Task: estimate the r²SCAN+rVV10 result for C10H12N2O6SZn [C2/c].
Answer: mean electron effective mass 31.00 electron masses

Task: estimate the r²SCAN+rVV10 result for C9H14N4O3 [Pc].
Answer: mean electron effective mass 5.50 electron masses